crystal; symmetry; system; method; remark; DOS within ~0.2 eV of EF [states/eV per atom]
In3Te; P4/mmm; -; HSE06; doubtful; 0.231
hafnium tantalum silicide (HfTaSi); No. 129; (100) slab, 5.7 Å thick film; r2SCAN; -; 0.925
hafnium tantalum silicide (HfTa4Si3); No. 140; (101) slab, 6.8 Å thick film; r2SCAN; -; 0.591
Ti6CBi2; I4/mmm; (101) surface, 4.8 Å film; PBEsol; -; 1.246